{"formula": "MoW3O12", "sg": "#8", "xc": "PET-MAD-S 1.6 (machine-learned potential)", "highest Gamma-point phonon wavenumber of the calculated cell [cm-1]": 1016}
{"formula": "α-cristobalite aluminium phosphate", "xc": "GGA-PBEsol", "highest Gamma-point phonon wavenumber of the calculated cell [cm-1]": 1208}
{"formula": "Na2LiTl2Br5", "sg": "C2/m", "xc": "GGA-PBEsol", "highest Gamma-point phonon wavenumber of the calculated cell [cm-1]": 214.7, "hole effective mass (harmonic mean over directions) [m_0]": 0.854}
{"formula": "Y2PdPtAu2Ag2", "sg": "#21", "xc": "MACE-MPA-0 (machine-learned potential)", "remark": "doubtful: it relaxed to a cell whose proportions differ from the given one's by over 8%", "highest Gamma-point phonon wavenumber of the calculated cell [cm-1]": 162.6, "mixing energy relative to YPdAuAg and YPtAuAg in the I-4m2 structure [meV atom⁻¹]": -1.801}
{"formula": "Mg2Ge4Te3Se3", "sg": "#8", "xc": "PET-OMAD-S (machine-learned potential)", "highest Gamma-point phonon wavenumber of the calculated cell [cm-1]": 242.6}
{"formula": "AgZnAlSe3", "sg": "#1", "xc": "r2SCAN meta-GGA", "highest Gamma-point phonon wavenumber of the calculated cell [cm-1]": 386.0}
{"formula": "Sr2CaZr3N6", "sg": "C2/m", "xc": "HSE06 hybrid DFT", "highest Gamma-point phonon wavenumber of the calculated cell [cm-1]": 615.7, "mixing energy relative to CaZrN2 and SrZrN2 in the R-3m structure [meV atom⁻¹]": 12.70}
{"formula": "IrRhIn2", "sg": "P4/mmm", "xc": "PET-OMAD-S (machine-learned potential)", "highest Gamma-point phonon wavenumber of the calculated cell [cm-1]": 204.8, "mixing energy relative to RhIn and IrIn in the Pm-3m structure [meV atom⁻¹]": -2.181}